Computed values

Crystal, Space group, Theory, Remark, Result
ordered ScVSn₀.₂₅Ge₀.₇₅, Amm2, DFT (r2SCAN), the magnetic order is undecided, largest atomic moment 0.19 μB; magnetisation 0.00 T; size of the spin polarisation at Fermi level 0.00 %; lead of parallel spins over the best other order -3.3 meV per magnetic atom
monoclinic trirutile CrTa₂O₆, -, r²SCAN+U, -, density 8.09 g/cm³; energy above competing phases 22 meV/atom